vanadia (space group P2<sub>1</sub>/c, no. 14) | r2SCAN+rVV10 | intralayer electron effective mass 0.80 mₑ | density-of-states mass of conduction electrons 1.3 mₑ | conduction-band effective DOS at 300 K 3.7e+19 cm^-3 | energy of the next conduction band above the lowest one 0.04 eV | effective hole mass 5.2 mₑ | hole effective mass parallel to the layers 4.3 mₑ
aluminium oxyfluoride (space group Pmmn, no. 59) | r2SCAN+rVV10 | intralayer electron effective mass 0.48 mₑ | density-of-states mass of conduction electrons 0.48 mₑ | conduction-band effective DOS at 300 K 8.4e+18 cm^-3 | energy of the next conduction band above the lowest one 3.52 eV | effective hole mass 1.3 mₑ | hole effective mass parallel to the layers 0.85 mₑ
Al1 Ga1 S3 (space group Cmc2<sub>1</sub>, no. 36) | r2SCAN+rVV10 | intralayer electron effective mass 0.37 mₑ | density-of-states mass of conduction electrons 1.0 mₑ | conduction-band effective DOS at 300 K 2.5e+19 cm^-3 | energy of the next conduction band above the lowest one 0.27 eV | effective hole mass 1.2 mₑ | hole effective mass parallel to the layers 2.3 mₑ
PbBeF4 (space group Pnma) | r2SCAN+rVV10 | intralayer electron effective mass 0.79 mₑ | density-of-states mass of conduction electrons 1.3 mₑ | conduction-band effective DOS at 300 K 3.5e+19 cm^-3 | energy of the next conduction band above the lowest one 0.00 eV | effective hole mass 3.9 mₑ | hole effective mass parallel to the layers 4.4 mₑ
Cl3 F1 Sn2 (space group C2/m, no. 12) | r2SCAN+rVV10 | intralayer electron effective mass 0.53 mₑ | density-of-states mass of conduction electrons 0.76 mₑ | conduction-band effective DOS at 300 K 1.7e+19 cm^-3 | energy of the next conduction band above the lowest one 0.60 eV | effective hole mass 3.1 mₑ | hole effective mass parallel to the layers 2.9 mₑ
Mn3 O8 Pb2 (space group C2/m, no. 12) | r2SCAN+U+rVV10 | intralayer electron effective mass 1.2 mₑ | density-of-states mass of conduction electrons 2.6 mₑ | conduction-band effective DOS at 300 K 1.1e+20 cm^-3 | energy of the next same-spin conduction band above the lowest conduction band 0.18 eV | absolute energy difference between the majority- and minority-spin conduction band edges 0.73 eV | effective hole mass 2.0 mₑ
Ir1 Sb1 Se4 (space group C2/m, no. 12) | r2SCAN+rVV10 | intralayer electron effective mass 0.63 mₑ | density-of-states mass of conduction electrons 0.97 mₑ | conduction-band effective DOS at 300 K 2.4e+19 cm^-3 | energy of the next conduction band above the lowest one 0.71 eV | effective hole mass 0.54 mₑ | hole effective mass parallel to the layers 1.7 mₑ
F1 Ge1 O3 P1 (space group P2<sub>1</sub>/c, no. 14) | r2SCAN+rVV10 | intralayer electron effective mass 0.82 mₑ | density-of-states mass of conduction electrons 0.82 mₑ | conduction-band effective DOS at 300 K 1.9e+19 cm^-3 | energy of the next conduction band above the lowest one 0.40 eV | effective hole mass 2.5 mₑ | hole effective mass parallel to the layers 2.9 mₑ